At the rev-vdW-DF2 level, interstitial fluorine just below the scandium-terminated (010) surface of ScSi (axis convention c < a < b, Γ_F = 1.7 nm⁻², preferred site between 2.15 and 4.3 Å deep) shows a signed vertical distance of F above the clean slab's top atoms of -3.80 Å, a minimum F–Sc interatomic distance of 2.19 Å, a minimum F–Si interatomic distance of 2.58 Å and a Bader charge on F of -0.88 e. According to r2SCAN+rVV10, Fe cluster with 4 atoms on Cu(100) (most stable isomer not lying flat on the surface) has a min. d(Fe–Fe), intracluster of 2.32 Å, a closest contact with a surface Cu atom of 2.41 Å, a Σq_Bader over the cluster atoms of 0.69 e, a Hirshfeld-partitioned net spin moment on the supported cluster of 12.5 μ_B and an adhesion energy from a single-point free-cluster reference at the supported geometry (positive if bound) of 7.23 eV. At the PBEsol ΔSCF on r2SCAN geometries level, the Ti_{Hf}–Lu_{Hf} center in monoclinic hafnium oxide (P21/c) (charge -1, atom: O with 1 Ti at 1.83 Å, 1 Hf at 2.15 Å and 1 Lu at 2.21 Å, 1.8 Å from the defect) (remark: such values missed their lab check) shows an O 1s BE shift referenced to the same crystallographic site in the pristine host of -0.20 eV and an O 1s XPS chemical shift vs. the mean of all oxygen sites in the defect-free crystal of -0.43 eV. According to HSE06 hybrid DFT, an interstitial H atom close to the interface between SiO2 and 4H-SiC(1-100) (1.8 Å into the 4H-SiC from interface 2, bonded to 1 Si at charge +1, bonded to 1 Si at charge -1) (remark: one site in one model; includes a wider rearrangement of the stack; involves a charge that breaks a bond of the interface's own; the defect moves or rebonds away from this site; this method missed its lab check) has an effective Hubbard correlation energy U of the defect at charge 0 of 1.12 eV.